Computed values

| crystal | case | method | remark | result |
|---|---|---|---|---|
| amorphous sp² network of BN | one NH3 molecule, guest stationary in the most stable position of one cell, its centre 2.02 Å from the nearest atom of the empty glass, nearest guest–host pair N–B at 1.62 Å | r2SCAN+rVV10 | the glass is a bond-switching model; for the intact gas, which may also react with the glass | ω_harm of the guest (highest mode, fixed host) 3480 cm-1; guest harm. vib. freq. (2nd highest, glass fixed) 3410 cm-1; 3rd highest harmonic frequency from the guest-only partial Hessian 3310 cm-1; 4th highest harmonic vibrational wavenumber of the guest in the rigid glass 1630 cm-1; 5th highest harmonic vibrational wavenumber of the guest in the rigid glass 1570 cm-1; 6th highest harmonic vibrational wavenumber of the guest in the rigid glass 1340 cm-1 |
| amorphous SiOCN with 11 at.% H (Si40O40N18C10H14 model) | one HCl molecule, at one cell's bottleneck, in a ring of 9 Si, 2 C, 4 N and 3 O atoms, centred 1.8 Å from the nearest atom of the undisturbed glass, closest contact H to H 1.91 Å, at the transition state | r2SCAN+rVV10 | the glass is a bond-switching model; for the intact gas, which may also react with the glass | ω_harm of the guest (highest mode, fixed host) 2830 cm-1; guest harm. vib. freq. (2nd highest, glass fixed) 540 cm-1; 3rd highest harmonic frequency from the guest-only partial Hessian 380 cm-1; 4th highest harmonic vibrational wavenumber of the guest in the rigid glass 230 cm-1; 5th highest harmonic vibrational wavenumber of the guest in the rigid glass 170 cm-1 |
| low-k organosilicate glass (SiCOH) with a 2:3 CH3:Si ratio (Si27C18O45H54 supercell) | one H2 molecule, at rest in the lowest-energy site of one cell, centered 2.83 Å from the nearest atom of the pristine glass, shortest H–H contact 2.81 Å | r2SCAN+rVV10 | the glass is a bond-switching model | ω_harm of the guest (highest mode, fixed host) 4340 cm-1; guest harm. vib. freq. (2nd highest, glass fixed) 270 cm-1; 3rd highest harmonic frequency from the guest-only partial Hessian 240 cm-1; 4th highest harmonic vibrational wavenumber of the guest in the rigid glass 150 cm-1; 5th highest harmonic vibrational wavenumber of the guest in the rigid glass 140 cm-1 |
| phosphosilicate glass with one P to eight Si (modelled as Si32P4O74) | one H2 molecule, at one cell's bottleneck, in a ring of 9 Si, 1 P and 10 O atoms, centred 2.13 Å from the nearest atom of the undisturbed glass, closest contact H to O 2.35 Å, at the transition state | r2SCAN+rVV10 | the glass is a bond-switching model | ω_harm of the guest (highest mode, fixed host) 4390 cm-1; guest harm. vib. freq. (2nd highest, glass fixed) 720 cm-1; 3rd highest harmonic frequency from the guest-only partial Hessian 640 cm-1; 4th highest harmonic vibrational wavenumber of the guest in the rigid glass 340 cm-1; 5th highest harmonic vibrational wavenumber of the guest in the rigid glass 310 cm-1 |